First-principles data

We ran r2SCAN+rVV10 on the reaction Ru(tmm)(CO)3 → Ru(tmm)(CO)2* + CO* (Ru(tmm)(CO)3 = tricarbonyl(trimethylenemethane)ruthenium) at a full inhibitor layer of acetic acid (bound by AcOH → C2H3O2* + ½ H2; 7.4 per nm²) on W (110), bare (lateral cell area: 1.48 nm²) (remark: not checked against measurements; from a constrained structure, not a true saddle) and found that its transition-state energy (relative to the separated reactants) is 6.61 eV, its activation barrier (from the adsorbed state) is 7.01 eV and its shift of the transition-state energy by the inhibitor (inhibited less uninhibited surface, each at its best site) is 12.34 eV.
We ran r2SCAN+rVV10 on the reaction Hf-O + H2O → Hf-OH + H-O of one molecule with one Hf-O bond in non-crystalline HfO₂ (one representative bond of length 2.2 Å between the attacked Hf (bound to 6 O) and the departing O (bound to 4 Hf, at 99°, 102° and 105° to the bond)) (remark: barely checked against measurements; a learned potential made the glass; other bonds change too; probably about 0.2 eV too low, to judge by coupled cluster on molecules; the search is unsure in glasses with a metal; the attacked bond doesn't fully break; a higher saddle may lie on the way) and found that its transition-state energy (relative to the free gas and the empty glass) is 1.68 eV.
We ran r2SCAN+rVV10 on the reaction HfCp(NMe2)3 → C11H22HfN3* + H* (by C-H scission; HfCp(NMe2)3 = (cyclopentadienyl)tris(dimethylamido)hafnium) at a full inhibitor layer of trimethoxy(propyl)silane (bound by Si(nPr)(OMe)3 → SiC6H15O3* + ½ H2; 1.9 per nm²) on Ru (0001), bare (lateral cell area: 1.57 nm²) (remark: not checked against measurements; an unconfirmed saddle; the inhibitors move aside, over an unknown barrier) and found that its transition-state energy (relative to the separated reactants) is 0.96 eV, its activation barrier (from the adsorbed state) is 1.75 eV and its shift of the transition-state energy by the inhibitor (inhibited less uninhibited surface, each at its best site) is 4.01 eV.
When the reaction Mo(CO)6 → Mo(CO)5* + CO at a full inhibitor layer of 1,3-dimethylimidazol-2-ylidene (bound by IMe → IMe*; 0.9 per nm²) on amorphous Al₂O₃ with 7.2×10¹⁴ OH/cm² (lateral cell area: 1.11 nm²) is calculated with r2SCAN+rVV10 (remark: not checked against measurements; one patch of a glass that a learned potential made; the slab has a lower form), the transition-state energy (relative to the separated reactants) is 0.24 eV, the activation barrier (from the adsorbed state) is 1.11 eV, the reaction energy (from the separated reactants to the adsorbed products) is -0.39 eV and the reaction energy (from the separated reactants to the separated products) is -0.17 eV.
When the reaction O-H* + HfCl4 → O-HfCl3* + HCl at a full inhibitor layer of 1,3-dimethylimidazol-2-ylidene (bound by IMe + H* → C5H9N2*; 0.7 per nm²) on amorphous SiO₂ with 4.1×10¹⁴ OH/cm² (lateral cell area: 1.45 nm²) is calculated with rev-vdW-DF2//r2SCAN+rVV10 (remark: not checked against measurements; one patch of a glass that a learned potential made; the slab has a lower form), the transition-state energy (relative to the separated reactants) is -1.20 eV, the activation barrier (from the adsorbed state) is 0.77 eV, the shift of the transition-state energy by the inhibitor (inhibited less uninhibited surface, each at its best site) is -0.73 eV, the reaction energy (from the separated reactants to the adsorbed products) is -1.60 eV and the reaction energy (from the separated reactants to the separated products) is -1.24 eV.
We ran r2SCAN+rVV10 on the reaction RuO4 → RuO4* (between the inhibitors) at a full inhibitor layer of butanoic acid (bound by nPrCOOH → C4H7O2* + ½ H2; 6.1 per nm²) on bare Cu(111) (1.48 nm² cell) (remark: not checked against measurements; the inhibitors move aside, over an unknown barrier; the top may be a constrained point on the way into the layer) and found that its transition-state energy (relative to the separated reactants) is 0.80 eV.
We ran optB88-vdW//r2SCAN+rVV10 on the reaction N-[C4H8O]* + HfCp2Me2 → N-Hf(C5H5)2Me* + [C4H8O]Me* (HfCp2Me2 = bis(cyclopentadienyl)dimethylhafnium) at a full inhibitor layer of butanal (bound by butanal → C4H8O*; 0.9 per nm²) on a-Si₃N₄ surface bearing 4.3 NH₂ groups and 4.3 NH groups per nm² (lateral cell area: 1.16 nm²) (remark: not checked against measurements; a structure isn't fully relaxed; from a constrained structure, not a true saddle; its edge-sharing tetrahedra may be unusually reactive; one patch of a glass that a learned potential made; the slab has a lower form) and found that its transition-state energy (relative to the separated reactants) is 3.38 eV and its activation barrier (from the adsorbed state) is 4.48 eV.
We ran optB88-vdW//r2SCAN+rVV10 on the reaction MoOCl4 → MoOCl3* + Cl* at a full inhibitor layer of butanal (bound by butanal → C4H7O* + ½ H2; 5.6 per nm²), less one molecule per cell, on bare TiN(100) slab (lateral cell area: 1.78 nm²) (remark: not checked against measurements; from a constrained structure, not a true saddle) and found that its transition-state energy (relative to the separated reactants) is -2.71 eV and its shift of the transition-state energy by the inhibitor (inhibited less uninhibited surface, each at its best site) is 2.06 eV.
We ran r2SCAN+rVV10 on the reaction Si-O + H2 → Si-H + H-O of one molecule with one Si-O bond in PSG with a 1:8 P:Si atomic ratio (modeled as Si₃₂P₄O₇₄) (at a typical Si–O–Si linkage of 137°, breaking bond 1.62 Å, target Si bonded to 4 O, leaving O to 2 Si) (remark: barely checked against measurements; the glass is a bond-switching model; probably about 0.2 eV too low, to judge by coupled cluster on molecules) and found that its transition-state energy (relative to the free gas and the empty glass) is 2.67 eV and its activation barrier (from the molecule's lowest state beside the bond) is 2.63 eV.
We ran rev-vdW-DF2//r2SCAN+rVV10 on the reaction Mo(CO)6 → Mo(CO)5* + CO* at a full inhibitor layer of trimethylamine (bound by NMe3 → C3H8N* + ½ H2; 3.3 per nm²) on bare Mo(110) (1.54 nm² cell) (remark: not checked against measurements; the top may be a constrained point on the way into the layer) and found that its transition-state energy (relative to the separated reactants) is -0.05 eV and its shift of the transition-state energy by the inhibitor (inhibited less uninhibited surface, each at its best site) is 4.58 eV.
When the reaction [C2H3O2]* + Ru(tmm)(CO)3 → [C2H3O2]Ru(tmm)(CO)2* + CO (Ru(tmm)(CO)3 = tricarbonyl(trimethylenemethane)ruthenium) at a full inhibitor layer of acetic acid (bound by AcOH → C2H3O2* + ½ H2; 6.8 per nm²) on bare Co(0001) (1.47 nm² cell) is calculated with rev-vdW-DF2//r2SCAN+rVV10 (remark: not checked against measurements; from a constrained structure, not a true saddle), the transition-state energy (relative to the separated reactants) is 1.77 eV and the activation barrier (from the adsorbed state) is 2.19 eV.
We ran rev-vdW-DF2 on r2SCAN+rVV10 geometries on the reaction Si-O + H2 → Si-H + H-O of one molecule with one Si-O bond in borophosphosilicate glass (BPSG) with 3 B and 2 P atoms per 14 Si atoms (Si₂₈B₆P₄O₇₅ cell) (at a typical Si–O–Si linkage of 136°, breaking bond 1.62 Å, target Si bonded to 4 O, leaving O to 2 Si) (remark: barely checked against measurements; the glass is a bond-switching model; probably about 0.2 eV too low, to judge by coupled cluster on molecules) and found that its transition-state energy (relative to the free gas and the empty glass) is 2.46 eV and its activation barrier (from the molecule's lowest state beside the bond) is 2.21 eV.